Calculations on a neutral native arsenic interstitial in half-Heusler AsLiZn (48 atoms/cell) with MGGAC yield a M_tot per cell of 1 μB and a maximum spin magnetic moment on a single atom of 0.184 μB.

With DFT (LDA), we obtain for N substituting for O (site 1 of 24) in K4H4Se2Mo5O23 in C2 (1 in 46) a M_tot per cell of 1 μB and a maximum spin magnetic moment on a single atom of 0.792 μB.

With DFT-r2SCAN, we obtain for Nb substituting for Sn in MgGa2SnN4 in I-42m (1 in 4) (remark: doubtful) a M_tot per cell of 0.187 μB and a maximum spin magnetic moment on a single atom of 0.129 μB.

Calculations on silver substituting for bismuth in Bi2Ge3O9 in #176 (1/4 substitution) with WC yield a M_tot per cell of 1.999 μB and a maximum spin magnetic moment on a single atom of 0.610 μB.

With DFT-HSE06, we obtain for a neutral In-on-Ag antisite in Ag2InNiF8 in P2/m (24-atom cell) a M_tot per cell of 4 μB and a maximum spin magnetic moment on a single atom of 1.812 μB.

Calculations on neutral silver on the chromium site in AgCrS4Ti in #24 (28 atoms/cell) with N12 (remark: doubtful: the moment doesn't fit the electron count, so bands are partly filled on this k-mesh) yield a M_tot per cell of 8.376 μB and a maximum spin magnetic moment on a single atom of 2.666 μB.

Calculations on silicon substituting for arsenic in As2O8SrZr in #12 (1/6 substitution) with DFT-r2SCAN yield a M_tot per cell of 1 μB and a maximum spin magnetic moment on a single atom of 0.650 μB.

With DFT-PBEsol, we obtain for a neutral As vacancy in CsAsH2 in Cm (48-atom cell) (remark: doubtful: the moment doesn't fit the electron count, so bands are partly filled on this k-mesh) a M_tot per cell of 0.500 μB and a maximum spin magnetic moment on a single atom of 0.010 μB.